Simulation summary

DFT (PBE) gives Al2NiCo (P4/mmm) (remark: doubtful) an average band velocity magnitude at E_F of 3.521 10⁵ m/s.